added nitrogen atom in amorphous Ti35Al15N50, in one cell, at the most stable site, with nearby atoms Al 1.88, Ti 2.05, Ti 2.08, Ti 2.09, Ti 2.09 Å away by r2SCAN meta-GGA (remark: a learned potential made the glass) -> frequency of the lowest of three localized N vibrations with the host held fixed 461 cm⁻¹, N local vibrational mode (LVM) frequency (middle of three, fixed host) 584 cm⁻¹, vibrational frequency ν_max of N (highest of 3 modes, fixed host) 689 cm⁻¹